DFT results

## an extra Au atom in amorphous InGaZnO4, charge +2, Fermi level at mid-gap, mean over cells' lowest sites
DD-PBE0 on r2SCAN geometries results
remark: not checked against measurements; a learned potential made the glass; charge or spin leaves the guest in some cells; an electronic state is unsure
formation energy with μ_Au set to the energy of an isolated Au atom: -1.88 eV